orthorhombic RbTaWO6 [Pnma] | r2SCAN | magnetic moment: 0.00 μB per atom
monoclinic Zn3Sn(CN2)4 [C2], (013) surface | r2SCAN (remark: perhaps lowered by a distortion) | surface energy σ: 0.23 J/m^2